| formula | case | functional | remark | initial-state O 1s binding-energy shift (relative to its element's mean in the defect-free film) [eV] | initial-state O 1s binding-energy shift (relative to the same atom without the defect) [eV] |
|---|---|---|---|---|---|
| a-InGaZnO4 at a low density of 4.75 g/cm³ | O atom (bonded to 1 In, 1 Ga and 1 Zn; 3.74 Å from the defect) at an O vacancy holding one H (charge -1; as H on metal; the missing O was bonded to 1 In and 2 Ga; nearest metals Ga at 1.6 Å, Ga at 1.8 Å, In at 2.3 Å, Zn at 3.2 Å and Zn at 3.2 Å) | r²SCAN | not checked against measurements; a learned potential made the glass; metals trap two of the electrons, and in HSE06 such forms are almost never as stable as charge +1; without the cell's charged background, about 0.2 eV higher per unit of positive charge; with the core hole its sign may differ | -0.33 | -0.33 |